DFT results

HSE06+D3(BJ) predicts that hafnium zirconium vanadium sulfide (HfZrVS₆) [Cm, no. 8] (spins antiparallel between neighbouring (001) planes) has a largest spin moment on one atom of 1.111 μB.

PBEsol+SOC gives lithium lanthanum iron oxide (LiLa₂FeO₆) [R3̄, no. 148] (remark: not the ground state) a largest spin moment on one atom of 2.279 μB and a largest orbital moment on one atom, in size of 0.001 μB.

BEEF-vdW predicts that Sr₂CoB₂O₆ [C2/m, no. 12] (-1.5% equibiaxial strain in (001)) has a largest spin moment on one atom of 2.613 μB.

revTPSS gives MoPO₄ [Cmcm, no. 63] (at p = 15 GPa) (remark: not the ground state) a largest spin moment on one atom of 2.589 μB.

hybrid DFT (HSE06) gives vanadium tin sulfide (VSn₄S₁₀) [P3̄m1, no. 164] a largest spin moment on one atom of 1.218 μB.

WC predicts that BaMoPO₆ [P312, no. 149] has a largest spin moment on one atom of 0.767 μB.

hybrid DFT (HSE06) predicts that sodium iron tin selenide (Na₂FeSnSe₄) [I4̄, no. 82] (remark: not the ground state) has a largest spin moment on one atom of 3.471 μB.

DFT (LDA) predicts that intermetallic Pd₃Co₂ [Cmmm, no. 65] (moments aligned in the same direction) has a largest spin moment on one atom of 1.859 μB.